Simulation summary

monoclinic ZrO2 (P2_1/c, #14), Ge_Zr, charge +1, spin 1/2, about C1 symmetry, nucleus: Zr with 7 O at 2.02 to 2.29 Å, 2.14 Å from the atom with the most spin by DD-PBE0 on HSE06 geometries (remark: the isotropic part is numerically unsure by about 3 MHz; the isotropic part lacks core polarization) => isotropic ⁹¹Zr hyperfine coupling a 11.9 MHz